{"compound": "tin-doped P6₃mc AlN with 1.39% substitution on the aluminum sublattice (6.7×10²⁰ dopant atoms/cm³)", "system": "non-SOC calculation, ordered array of neutral impurities, host at its undoped r2SCAN lattice constants", "method": "TASK on r²SCAN geometries", "remark": "not checked against measurements", "calculated mean energy of the minority-spin Sn s level in the gap (above the valence band edge) [eV]": 4.97, "calculated bottom of the minority-spin Sn s level in the gap (above the valence band edge) [eV]": 4.85, "calculated top of the minority-spin Sn s level in the gap (above the valence band edge) [eV]": 5.01, "filling of the minority-spin Sn s level in the gap [%]": 0.0, "share on Sn of the minority-spin Sn s level in the gap [%]": 31}